{"formula": "orthorhombic SrBi2Ta2O9", "sg": "Cmc21", "case": "Au_i defect, in the growth that favours it most, with chemical potentials relative to the elements of 0 eV for Au", "xc": "r²SCAN with HSE06 band edges", "remark": "a lower state may be missing; an unsure finite-size correction; not checked against measurements", "formation energy with Fermi level at valence band top (charge +5) [eV]": -4.39}